When the band of the Hf-O stretch of O bonded to Hf and La (mixed with the motion of the slab's own bonds; one mode per cell) at the reacting site after the step La-O-H* + Hf(NMe2)4 → La-O-Hf(NMe2)3* + HNMe2 (earlier: LaCp3 binds at O-H and loses Cp as CpH, then H2O replaces the grafted group's Cp with OH, releasing CpH (twice)) on α-cristobalite SiO2(101) surface with 4.9 single silanol groups per nm² (in-plane cell area of 1.6 nm²) is calculated with DFT-PBEsol (remark: another conformer than in r2SCAN+rVV10; other bonds also changed, which the equation doesn't show; the product may have lower forms), the mean bond length ⟨r⟩ of the stretching bonds is 1.891 Å.